First-principles data

yttrium-doped Hf0.5Zr0.5O2, monoclinic P21/c polymorph, 6.25% cation-site substitution, 1.56% of O sites vacant as compensation, epitaxially strained to the (111) plane of the polar phase at 0% biaxial strain, in its own lowest-energy orientation, single Hf15Zr15Y2O63 SQS by r2SCAN+rVV10 (remark: the monoclinic phase is strongly distorted) → Y effective coordination number 6.5, mean interatomic distance from Y to its bonded neighbors 2.288 Å, Hf effective coordination number 6.2, mean interatomic distance from Hf to its bonded neighbors 2.118 Å, Zr effective coordination number 6.2, mean interatomic distance from Zr to its bonded neighbors 2.131 Å
bare Ru(0001), N atom (bonded to 2 C and Hf) of intact adsorbed Hf(NMe2)4, coverage 0.99 per nm² by PBEsol ΔSCF on r2SCAN+rVV10 geometries (remark: its lab check passed, but had no case like this; the hole is probably overscreened in this small cell; a charge-transfer final state, so the main line may lie higher) → N 1s binding energy (referenced to the Fermi level, calibrated to one measured line) 398.13 eV
gaseous Ru(allyl), name: (allyl)ruthenium by ωB97M-V//ωB97X-D3(BJ) (remark: not checked against measurements; a ground state's spin is unsure; spin-contaminated; lacks the spin-orbit correction) → adiabatic electron affinity Eea 0.30 eV
ZrO2 (polar orthorhombic, Pca2_1) co-doped with Al on 3.12% and Gd on 3.12% of cation sites, with charge-compensating vacancies on 1.56% of the O sublattice, zero external stress, one Zr30AlGdO63 SQS supercell, one domain, index 1 for the long axis and 3 for the polar axis, pointing along P relative to fluorite by r2SCAN+rVV10 (remark: not checked against measurements) → e33 piezoelectric coefficient -1.68 C/m², e31 piezoelectric coefficient -1.66 C/m², e32 piezoelectric coefficient -1.79 C/m², e15 piezoelectric coefficient -0.19 C/m², e24 piezoelectric coefficient 0.82 C/m²
a-InGaZnO4 cooled at a rate of 3 × 10¹² K/s, O atom (bonded to 1 In, 1 Ga and 2 Zn; to 1 Ga and 2 Zn without the defect; 3.00 Å from the defect) at an O vacancy (charge 0; the missing O was bonded to 2 Ga and 2 Zn; nearest metals Ga at 1.5 Å, Zn at 1.8 Å, Zn at 1.9 Å, Ga at 2.4 Å and Zn at 3.5 Å) by r2SCAN (remark: such values missed their lab check; a learned potential made the glass) → nuclear quadrupole coupling constant C_Q of ¹⁷O 3.15 MHz, EFG asymmetry parameter η 0.13
Hf0.5Zr0.5O2 (polar orthorhombic, Pca2_1) co-doped with Y on 12.5% and Ti on 6.25% of cation sites, with charge-compensating vacancies on 3.12% of the O sublattice, no applied stress, one SQS realization with cell contents Hf13Zr13Y4Ti2O62 by r2SCAN (remark: not checked against measurements) → bulk modulus K (VRH) 206 GPa, isotropic aggregate shear modulus, (GV + GR)/2 90 GPa
neutral N atom interacting with a neutral Ge atom in vacuum, lowest electronic state found, relative to the separated-atom limit by scalar-relativistic PBE0 (remark: not checked against measurements) → interaction energy at a separation of 0.4 Å 888.0 eV, interaction energy at a separation of 0.45 Å 626.4 eV, interaction energy at a separation of 0.5 Å 451.9 eV, interaction energy at a separation of 0.6 Å 250.6 eV, interaction energy at a separation of 0.7 Å 148.2 eV, interaction energy at a separation of 0.8 Å 90.34 eV
gaseous AsO(OH)⁻, doublet, anion of: hydroxooxoarsenic by ωB97X-D3(BJ) → harmonic wavenumber of normal mode 1 of 6 in order of increasing frequency 274 1/cm, harmonic wavenumber of normal mode 2 of 6 in order of increasing frequency 320 1/cm, harmonic wavenumber of normal mode 3 of 6 in order of increasing frequency 556 1/cm, harmonic wavenumber of normal mode 4 of 6 in order of increasing frequency 885 1/cm, harmonic wavenumber of normal mode 5 of 6 in order of increasing frequency 961 1/cm, harmonic wavenumber of normal mode 6 of 6 in order of increasing frequency 3820 1/cm
bare tungsten(110), reaction [CH3O3S]* + HfCp(NMe2)3 → NMe2* + [CH3O3S]Hf(C5H5)(NMe2)2* (HfCp(NMe2)3 = (cyclopentadienyl)tris(dimethylamido)hafnium) at a full inhibitor layer of methanesulfonic acid (bound by MeSO3H → CH3SO3* + ½ H2; 6.1 per nm²), 10 Pa gas pressure, 1.48 nm² cell by transition-state theory on r2SCAN+rVV10 (remark: not checked against measurements; from a constrained structure, not a true saddle; with estimated vibrations) → log10 of the attempt frequency for reaction from the adsorbed state in s⁻¹ at 250 °C 8.2, log10 of the surface reaction rate constant relative to the adsorbed state, k in s⁻¹, T = 250 °C -81.8
Si(110):H (1 H per top Si), etch step (*Si)(*SiH)SiF2 + HCl(g) → (*SiH)SiClF2 + *SiH (HCl breaking the Si-Si back bond; once the site has reacted with 1 HF), 1.25 nm² surface cell by HSE06-D3(BJ)//r2SCAN+rVV10 (remark: r2SCAN+rVV10 missed its lab check on barriers) → activation barrier relative to the adsorbed reactants 1.89 eV, TS energy relative to isolated reactants 1.65 eV, reverse activation energy 3.03 eV
reaction MoH2(EtCp)2(g) + 4 H2(g) → Mo(s) + 7 C2H4(g) by RPBE//rev-vdW-DF2 (remark: this method missed its lab check, putting depositions too far uphill) → reaction energy (electronic) 0.84 eV, reaction free energy at 200 °C with each gas at 1 bar -1.12 eV, reaction free energy at 300 °C with each gas at 1 bar -1.62 eV, reaction free energy at 400 °C with each gas at 1 bar -2.10 eV
formation of the NH2⁺ fragment ion via e⁻ + Sc(NH2) → Sc + NH2⁺ + 2e⁻ in the gas phase by r2SCAN-D4//ωB97X-D3(BJ) (remark: not checked against measurements) → thermochemical threshold Eth(0 K) 14.88 eV
wurtzite CoO(0001) with 5.7 bridging OH per nm² (a model of native cobalt oxide), reaction [C6H6N]* + Hf(NMe2)4 → NMe2* + [C6H6N]Hf(NMe2)3 (Hf(NMe2)4 = tetrakis(dimethylamido)hafnium) at a full inhibitor layer of aniline (bound by aniline + OH* → C6H6N* + H2O; 3.6 per nm²), less one molecule per cell,, 1.40 nm² supercell by optB88-vdW//r2SCAN+rVV10 (remark: not checked against measurements; in the adsorbed product the ligand only bridges to the surface; this method nearly closes the oxide's gap) → ΔE, separated reactants → adsorbed products -1.20 eV
Ir(111) with 3.9×10¹⁴ Cl/cm² on its terrace, etch step *IrCl3 + *Cl → IrCl4(g) (the Ir is an adatom, and takes Cl from the terrace), 1.02 nm² surface cell by rev-vdW-DF2//r2SCAN+rVV10 (remark: not checked against measurements) → activation energy 0.40 eV, reverse barrier from the adsorbed products 0.09 eV
initially bare amorphous HfO2, after replacing 7.5 O per nm² by 2 Cl each, 1.20 nm² cell by r2SCAN+rVV10 (remark: a rebuilt layer, which a real surface needn't reach; one patch of a glass that a learned potential made; the slab may be too thin) → valence band edge of the top half of the slab, referenced to the vacuum level -8.33 eV, CBM of the slab's upper half vs. vacuum -4.91 eV
SiOCH model surface of methylated a-SiO2 (2.8 Si-CH3/nm², 1.4 OH/nm²), reaction imidazole → N2C3H3* + H* (by N-H scission, opening one of the surface's Si-O bonds), 10 Pa gas pressure, 1.45 nm² cell by transition-state theory on rev-vdW-DF2//r2SCAN+rVV10 (remark: this method missed its lab check on sticking probabilities; a lower path may exist; one patch of a glass that a learned potential made; the product can fall back, so it assumes a further step that takes 1 s; the slab may have a lower form; with estimated vibrations) → log10 of the net turnover frequency in s⁻¹ at 150 °C, neglecting competing reactions -24.7, log10 of the net turnover frequency in s⁻¹ at 250 °C, neglecting competing reactions -22.6, log10 of the net turnover frequency in s⁻¹ at 350 °C, neglecting competing reactions -21.2, log10 of the net turnover frequency in s⁻¹ at 450 °C, neglecting competing reactions -20.1
MgO(100) at zero adsorbate coverage, reaction Mg* + 2 CF3COOH(g) → Mg vacancy holding 2 H + Mg(CF3COO)2(g) at a top Mg atom (originally bonded to 5 O), 1.41 nm² surface cell by r2SCAN+rVV10 (remark: this method missed its lab check on which materials etch) → energy change of the overall reaction per etched atom 0.54 eV
NaCl-type GaN with Sc substituting 37.5% of the cations, no applied stress, one SQS realization with cell contents Ga30Sc18N48 by PBEsol (remark: the same calculation in HSE06 missed its lab check) → theoretical E_gap (counting any defect levels) 1.61 eV
neutral S atom interacting with a neutral Tc atom in vacuum, lowest electronic state found, relative to the separated-atom limit by scalar-relativistic ωB97M-V (remark: not checked against measurements) → interaction energy at a separation of 1.2 Å 39.75 eV, interaction energy at a separation of 1.3 Å 23.78 eV, interaction energy at a separation of 1.4 Å 13.23 eV, interaction energy at a separation of 1.5 Å 6.457 eV, interaction energy at a separation of 1.6 Å 2.199 eV, interaction energy at a separation of 1.8 Å -2.258 eV
Sb substituting for Si at the coincidence interface of tetragonal WSi2(110) with Si-terminated 3C-SiC(111), on the highest-compression Si site, 1 solute per 0.71 nm², 4:9 surface-cell ratio, 0.2° in-plane rotation, SiC under -1.7% and -2.5% strain by r2SCAN (remark: not checked against measurements; an idealized interface, with no sites tried inside the SiC) → ΔE_seg from a substitutional site in bulk WSi2 (negative = attractive) -0.41 eV
bare Ge(100), with buckled dimers (p(2×2)), etch step (*Ge)2(*GeCl)GeCl → the surface without it + GeCl2(g) (GeCl2 leaving, with its neighbour's Cl; once the site has reacted with 1 Cl2), 1.28 nm² cell by r2SCAN+rVV10 (remark: not checked against measurements; for the first to leave a perfect terrace; it's only for a move to another site; other bonds change too) → reaction energy excluding product desorption 2.28 eV
polar o-phase (Pca21) Hf0.5Zr0.5O2 (111) film with 5 layers of metal ions and vacuum on both sides, c-axis polarization, alternating hafnium and zirconium planes, uptake of 1 NH2⁻ per 45 Å² on the positive face and as many H⁺ on the negative face by r2SCAN+rVV10 (remark: not checked against measurements; sensitive to the arrangement of H) → E_vac at the face with positive polarisation charge referenced to E_vac at the face with negative polarisation charge 0.21 eV, ionisation energy change ΔIE from the bare film (bulk band-edge reference, two-face average) -0.79 eV
Pca2_1 ZrO2 with 12.5 cat.% Y filling consecutive cation layers one by one along the a axis and compensating V_O on 3.12% of O sites, unstrained Zr28Y4O62 supercell by r2SCAN+rVV10 (remark: the polar phase is strongly distorted) → mean atomic charge of Y from Bader analysis 2.25 e, mean atomic charge of Zr from Bader analysis 2.68 e, mean atomic charge of O from Bader analysis -1.36 e
orthorhombic Zr3Rh5 [Cmcm], r2SCAN-relaxed structure, b < c < a by HSE06 + Boltzmann transport with a constant mean free path (remark: not checked against measurements) → transverse orbital magnetoresistance Δρ/ρ at Bλ = 100 T nm (averaged over three axes) 1.6 %, transverse orbital magnetoresistance Δρ/ρ at Bλ = 1000 T nm (averaged over three axes) 30 %, orbital magnetoresistance with field parallel to current (average of three axes, B times mean free path = 100 T nm) 0.70 %, orbital magnetoresistance with field parallel to current (average of three axes, B times mean free path = 1000 T nm) 18 %
tin on the gallium site near the interface of a-Al2O3 on a-InGaZnO4, 2.5 Å into the a-InGaZnO4 from interface 1 by r2SCAN (remark: one site in one model; shallow levels aren't counted) → lowest-formation-energy charge state across the whole amorphous InGaZnO4 band gap 1 e
interstitial F in a non-crystalline In-Ga-Zn mixed oxide (In:Ga:Zn = 1:2:1 by moles of metal), site of a twofold-coordinated fluoride anion at charge -1, F–Ga distances of 1.97 and 2.02 Å, Fermi energy at the conduction band edge, with respect to ½F2 by HSE06 (remark: a learned potential made the glass; not checked against measurements; one site in one model) → defect formation energy, q = -1 -3.45 eV
Si(NH2)F2-NH2 (silicon nitride cluster model) + H2O at the first intermediate of H3PO4-assisted Si-N cleavage in aqueous solution, 3 further explicit waters, etchant at 1 mol/L, associative path; at this point: adduct by B3LYP-D4/C-PCM → r(Si–N_leaving) 1.969 Å, internuclear separation R(Si–O) of the new bond 1.662 Å, new bond–leaving group bond angle 91 deg
a-InGaZnO (In:Ga:Zn = 2:1:3), In atom (neighbours O at 2.08, 2.10, 2.14, 2.16 and 2.16 Å; nearest metal Zn at 2.93 Å; 5.45 Å from the defect) at an O vacancy (charge +1; the missing O was bonded to 2 In and 2 Zn; nearest metals In at 1.8 Å, Zn at 1.8 Å, Zn at 2.4 Å, In at 2.4 Å and Zn at 3.7 Å) by HSE06 on r2SCAN geometries (remark: not checked against measurements; a learned potential made the glass; it may ionize in a larger cell; this method's Ga and In couplings were 30 to 70% too small in two measured radicals; the isotropic part lacks core polarization; this form is never the stable one in HSE06) → isotropic ¹¹⁵In HFCC 54.5 MHz, principal ¹¹⁵In hyperfine coupling constant of least magnitude 51.2 MHz, principal value of A(¹¹⁵In) with the second-largest magnitude 51.7 MHz, principal value of A(¹¹⁵In) with the largest magnitude 60.6 MHz
MoO2Cl2 on chlorinated rutile TiO2(110) (2.6 terminal Cl and 2.6 bridging Cl per nm²), associative (non-dissociative) adsorption at 0.87 nm⁻² by r2SCAN+rVV10 → shortest interfacial O-Ti bond, adsorbate O to substrate Ti 2.25 Å, largest change in Mo–Cl bond distance upon adsorption -0.033 Å, largest change in Mo–O bond distance upon adsorption 0.024 Å
bare In0.5Ga0.5As(110), etch step *InCl2 + Cl2(g) → *InCl2-Cl + Cl (on 1 As and 1 In) (Cl2 splitting its Cl-Cl bond; once the site has reacted with 2 Cl2), 1.46 nm² cell by r2SCAN+rVV10 (remark: a surface atom is also pulled from its site; the alloy is an ordered stand-in; the reacting atom has left the lattice) → d_In-Cl (new bond, product) 2.41 Å
hydroxylated m-ZrO2(-111) slab carrying 4.5 bridging OH per nm², reaction O-H* + Ru(tmm)(CO)3 → O-Ru(CO)3(tmm·H)* (Ru(tmm)(CO)3 = tricarbonyl(trimethylenemethane)ruthenium) at a full inhibitor layer of trimethoxy(propyl)silane (bound by Si(nPr)(OMe)3 + H* → SiC5H13O2* + CH4O; 2.3 per nm²), less one molecule per cell,, 10 Pa gas pressure, 1.33 nm² cell by transition-state theory on HSE06-D3(BJ)//r2SCAN+rVV10 (remark: not checked against measurements; from a constrained structure, not a true saddle; the true top may be higher; with estimated vibrations) → kB T² d ln k/dT for the reaction from the adsorbed state at 250 °C 1.25 eV, log10 of the surface reaction rate constant relative to the adsorbed state, k in s⁻¹, T = 250 °C 0.5, base-10 logarithm of the reverse rate coefficient in s⁻¹ at 250 °C 8.8, log10(forward TOF / s⁻¹) at 250 °C, without the back reaction -1.4
cubic ordered InAs0.25P0.75 [P-43m], Cl_i center, chemically ordered alloy, growth conditions giving the lowest formation energy, Δμ(Cl) = -1.71 eV with respect to elemental Cl by r2SCAN+rVV10 with HSE06 band edges (remark: a lower state may be missing; not checked against measurements) → defect formation energy ΔHD,q (q = +1, EF = EV) 1.88 eV, defect formation energy ΔHD,q (q = -1, EF = EV) 3.61 eV, defect formation energy E^f for a mid-gap Fermi level 2.45 eV